Computed values

compound, symmetry, system, theory, remark, result
Al7P5As2, Cm, "neutral vacant Al site (Va_{Al}) (site 1 of 7), 42 atoms/cell", PBEsol+SOC, "doubtful: the moment doesn't fit the electron count, so bands are partly filled on this k-mesh", total magnetization of the cell 2.403 μB; largest local spin magnetic moment μ_spin 0.236 μB; maximum absolute site-resolved orbital moment m_orb 0.001 μB
magnesium metasilicate perovskite, -, "Ta at the Mg position (Ta_{Mg}), 1/8 substitution", DFT-LDA, "doubtful: the moment doesn't fit the electron count, so bands are partly filled on this k-mesh", total magnetization of the cell 1.471 μB; largest local spin magnetic moment μ_spin 0.974 μB
FrRb2Ag3As2, R-3m, "Si at the As position (Si_{As}), 1/8 substitution", DFT (PBEsol), -, total magnetization of the cell 0.999 μB; largest local spin magnetic moment μ_spin 0.133 μB
ordered Cd0.5Zn0.5In2O4, C2/m, "neutral vacant In site (Va_{In}) (6-fold site), 28 atoms/cell", r2SCAN meta-GGA, -, total magnetization of the cell 3 μB; largest local spin magnetic moment μ_spin 0.460 μB
Pb7SSe4Te2, I4mm, "neutral vacant Se site (Va_{Se}) (site 4 of 4), 28 atoms/cell", r2SCAN meta-GGA, -, total magnetization of the cell 0.000 μB; largest local spin magnetic moment μ_spin 0.000 μB
scheelite-type lutetium vanadate, -, "Gd at the Lu position (Gd_{Lu}), 1/4 substitution", PBEsol+SOC, -, total magnetization of the cell 6.954 μB; largest local spin magnetic moment μ_spin 6.740 μB; maximum absolute site-resolved orbital moment m_orb 0.014 μB
Ca2MgS3, P-3m1, "Li at the Mg position (Li_{Mg}), 1/4 substitution", N12, "doubtful: the moment doesn't fit the electron count, so bands are partly filled on this k-mesh", total magnetization of the cell 0.526 μB; largest local spin magnetic moment μ_spin 0.037 μB
TiCoPtAl, R3m, "Pd at the Pt position (Pd_{Pt}), 1/8 substitution", MS0, -, total magnetization of the cell 0.000 μB; largest local spin magnetic moment μ_spin 1.645 μB
zinc blende Si0.5Ge0.5, F-43m, "Na at the Si position (Na_{Si}), 1/27 substitution", r2SCAN meta-GGA, doubtful, total magnetization of the cell 1 μB
InAl2PAs2, P3m1, "Sn at the Al position (Sn_{Al}) (site 4 of 4), 1/16 substitution", HSE06 hybrid DFT, doubtful, total magnetization of the cell 0.500 μB; largest local spin magnetic moment μ_spin 0.089 μB
Ca3InN3, P63/m, "neutral vacant Ca site (Va_{Ca}), 28 atoms/cell", DFT (PBEsol), doubtful: the cell isn't fully relaxed, total magnetization of the cell 2 μB; largest local spin magnetic moment μ_spin 0.507 μB
disodium diselenide, P63/mmc, "Cl at the Se position (Cl_{Se}), 1/16 substitution", r²SCAN+D4, -, total magnetization of the cell 1 μB; largest local spin magnetic moment μ_spin 0.559 μB
GaTaO4, Pnc2, "neutral Ta vacancy, 24-atom cell", r²SCAN+D3(BJ)-ATM, -, total magnetization of the cell 5 μB; largest local spin magnetic moment μ_spin 0.959 μB
ScAuOSe, P21, "neutral Se-on-Au antisite defect (Se_{Au}) (2-fold site), 32 atoms/cell", DD-RSH-CAM, doubtful, total magnetization of the cell 1 μB
ordered GaP0.25As0.75, P3m1, "neutral P-on-Ga antisite defect (P_{Ga}) (site 7 of 8), 48 atoms/cell", PBEsol+D3(BJ), -, total magnetization of the cell 0.001 μB; largest local spin magnetic moment μ_spin 0.000 μB
kesterite CZGeS, I-4, "Se at the Cu position (Se_{Cu}) (site 2 of 2), 1/8 substitution", r2SCAN meta-GGA, -, total magnetization of the cell 1 μB; largest local spin magnetic moment μ_spin 0.241 μB